First-principles data

With r²SCAN+D3(BJ)-ATM, we obtain for a neutral Mg vacancy (8-fold site) in Mg4Cu5Zn [P4/mmm] (40-atom cell) a mean density of states in a window of roughly ±0.4 eV centred on EF of 0.289 states/eV per atom. Calculations on P substituting for Ga in hexagonal InGaO3 [P63/mmc] (1 in 6) with PET-MAD-S 1.6 (machine-learned potential) yield a ΔE_sub of 2.87 eV. With LDA, we obtain for Au2Sb [P63/mmc] a mean density of states in a window of roughly ±0.2 eV centred on EF of 0.328 states/eV per atom. With PBEsol, we obtain for Co substituting for Fe in YFe2Ge2 [I4/mmm] (1 in 10) a mean density of states in a window of roughly ±0.4 eV centred on EF of 0.907 states/eV per atom, a spin polarisation of the electronic states near the Fermi level of -26.18 %, a total spin moment ms of the cell of 3.719 μB and a maximum site-projected spin moment of 1.119 μB. With PET-OMAD-S (machine-learned potential), we obtain for the (100) surface of SrO3 [Aea2] (11.7 Å film) an E_surf of 0.49 J/m2. With PBEsol, we obtain for the (10-10) surface of KIBr2 [R-3m] (9.1 Å film) a theoretical direct band gap of 1.599 eV. Calculations on a neutral Ag vacancy in Sr2AgGe2 [C2/m] (30-atom cell) with r2SCAN yield a mean density of states in a window of roughly ±0.4 eV centred on EF of 0.423 states/eV per atom. Calculations on the (100) facet of HfS [I41md] (11.8 Å film) with SevenNet-0 (machine-learned potential) yield an E_surf of 0.97 J/m2. With HSE06, we obtain for Li substituting for Ag in Pd6AgSb [P4/mmm] (1 in 4) a mean density of states in a window of roughly ±0.4 eV centred on EF of 0.500 states/eV per atom. Calculations on a (110) thin film of Sc2PtPd (about 9 Å thick) with PBEsol (remark: doubtful) yield a mean density of states in a window of roughly ±0.2 eV centred on EF of 0.595 states/eV per atom. With PBEsol, we obtain for HfGaAl [P4/nmm] a mean density of states in a window of roughly ±0.4 eV centred on EF of 0.395 states/eV per atom. Calculations on the (11-20) facet of MgLaNi2Ga2 [P-3m1] (8.4 Å film) with LDA yield a mean density of states in a window of roughly ±0.2 eV centred on EF of 0.776 states/eV per atom. With r²SCAN+D3(BJ), we obtain for a sheet of HfSn2S6 [P-31m] (2 layers) a cleavage energy Ecl of 0.30 J/m2. Calculations on the (110) facet of MoCu4 [I4/mmm] (3.6 Å film) with HSE06 yield a mean density of states in a window of roughly ±0.2 eV centred on EF of 0.260 states/eV per atom. Calculations on substitutional Ba on the La site in LaCuO3 [Ama2] (1 in 6) with r2SCAN yield a total spin moment ms of the cell of 1 μB and a maximum site-projected spin moment of 0.115 μB. Calculations on neutral interstitial H in Ti4TaC4 [I4/m] (36-atom cell) with HSE06 yield a mean density of states in a window of roughly ±0.4 eV centred on EF of 0.281 states/eV per atom. With OFR2, we obtain for the (010) facet of Ca2Ni [Pnma] (7.9 Å film) (remark: doubtful: it includes the strain energy of another functional's geometry) an E_surf of 0.79 J/m2. With r2SCAN, we obtain for substitutional Au on the Cd site (next to 3 O) in Cd3O2S [Cc] (1 in 18) (remark: doubtful: a label or description may not fit the structure that was computed) an average nearest-neighbor distance at the 3-coordinate dopant site of 2.218 Å. Calculations on substitutional Au on the Cu site (site 2 of 2) in MgCu2Zn10 [P-1] (1 in 4) with r2SCAN yield a ΔE_sub of -0.14 eV. Calculations on the (100) facet of CuAl2AsSe2 [I-4m2] (3.9 Å film) with PBEsol yield an ionization potential (IP) of 4.94 eV. Calculations on the (11-20) surface of Cd2ZnSSe2 [P3m1] (8.3 Å film) with PBEsol yield an ionization potential (IP) of 5.83 eV. Calculations on a neutral Al self-interstitial in Ga4Al3As7 [Imm2] (28-atom cell) with LDA (remark: doubtful) yield a total spin moment ms of the cell of 0.308 μB and a maximum site-projected spin moment of 0.127 μB. With r2SCAN, we obtain for a neutral H interstitial in CdHgZn4S6 [P3m1] (36-atom cell, from the pure elements) a formation enthalpy of 2.27 eV. Calculations on a neutral Hf vacancy in a sheet of HfZrS4 (24-atom cell, from the pure elements) with PBEsol yield a formation enthalpy of 7.36 eV. With N12, we obtain for MoGa2SbO8 [Cmmm] (remark: not the ground state) a mean density of states in a window of roughly ±0.4 eV centred on EF of 0.079 states/eV per atom, a spin polarisation of the electronic states near the Fermi level of 44.01 % and a maximum site-projected spin moment of 0.803 μB. With PBEsol, we obtain for LiMgPtSb [F-43m] a formation energy per atom of -0.62 eV/atom. With HSE06, we obtain for Sc4Ti2Zn7 [R3m] a net magnetization of 0.39 Bohr magnetons per atom. Calculations on neutral interstitial N in SrPdRhGe2 [P4/nmm] (30-atom cell) with r²SCAN+SOC yield a mean density of states in a window of roughly ±0.4 eV centred on EF of 0.368 states/eV per atom. Calculations on substitutional Sb on the S site (site 1 of 2) in HgZn5S4Te2 [R3] (1 in 8) with SG4 (remark: doubtful: it includes the strain energy of another functional's geometry) yield a ΔE_sub of 2.18 eV. With PET-OMat-S (machine-learned potential), we obtain for La2Sc3 [R-3m] a lowest zone-centre optic mode frequency (negative when imaginary) of 38.56 cm^-1. With vdW-DF-C09, we obtain for Pd3AuP8 [R-3] (remark: doubtful: it includes the strain energy of another functional's geometry) a formation energy per atom of -0.28 eV/atom. With r2SCAN, we obtain for the (11-20) facet of SrAuAs [P63/mmc] (8.9 Å film) an E_surf of 0.81 J/m2.